Calculated properties

HSE03 gives H_i× in Mo2NbO10V (space group P4mm) (periodic cell with 28 atoms) a net spin moment of the cell of 1 μB and a largest spin moment on one atom of 0.742 μB.
DFT-PBEsol gives Co2Cu3Ni2 (space group R-3m) a magnetic moment of 0.62 μB per atom.
DFT-HSE06 gives Br_B (5-fold site) in B4Mg (space group Pnma) (sublattice concentration 1/32) a calculated widest gap near the Fermi level of 1.030 eV and a calculated gap between filled and empty levels of 1.030 eV.
PET-OMat-S (machine-learned potential) predicts that Al_i× in Al2Sc (space group Cmmm) (Al-rich limit, 72-atom supercell) has a formation energy of 2.47 eV.
PET-OMat-S (machine-learned potential) gives Y_i× in Pd2Y3 (space group P4/mbm) (Pd-rich limit, 30-atom supercell) (remark: doubtful: a label or description may not fit the structure that was computed) a formation energy of 3.47 eV.
DFT (LDA) gives a (11-20)-oriented surface of Mo2NiRu3 (space group P-6m2) (6.8 Å slab) (remark: doubtful: the run may have ended in a false, metastable or unconverged electronic or spin state) a spin polarisation near the Fermi level of -2.35 % and a largest spin moment on one atom of 0.123 μB.
DFT-r2SCAN gives a (100)-oriented surface of Ca2Cl2CuO2 (space group I4/mmm) (9.6 Å slab) a density of states within about 0.2 eV of the Fermi level of 0.147 states/eV per atom.
DFT-HSE06 predicts that GaLa2Pd (space group P4/mmm) has a calculated band gap of 0.00 eV.
r2SCAN+SOC predicts that Ge2Mg6Sr (space group P4/mmm) has a density of states within about 0.4 eV of the Fermi level of 0.305 states/eV per atom.
DFT-HSE06 predicts that MgS5SeZn5 (space group Cm) has a calculated widest gap near the Fermi level of 3.101 eV and a calculated gap between filled and empty levels of 3.101 eV.
r2SCAN+D3(BJ) gives Bi_Te× (site 3 of 8) in Bi2Sb4SeTe8 (space group P3m1) (periodic cell with 45 atoms) a mean outward shift of the defect site's first shell of neighbours of -0.030 Å and a largest shift of a host atom of 0.059 Å.
DFT-r2SCAN gives a neutral As vacancy (next to 3 Co, 1 Pd and 4 Ti) in Ti3Co2Pd2As4 (space group Pm) (33-atom cell, from the pure elements) a formation energy of 3.18 eV.